Calculated properties

solid Sn(C8H16NS2)2(C6H5)2 (C8H16NS2 has SMILES CCCCCCN(C)C(=S)[S-], C6H5 has SMILES [c-]1ccccc1), molecular solid, C2/c, 6 f.u. per primitive cell | rev-vdW-DF2 | mean Sn-S bond length: 2.557 angstrom | mean Sn-C bond length: 2.153 angstrom | min. intermol. C-H dist.: 2.56 angstrom | min. intermol. S-H dist.: 2.71 angstrom | closest approach of hydrogen atoms in different molecules: 2.16 angstrom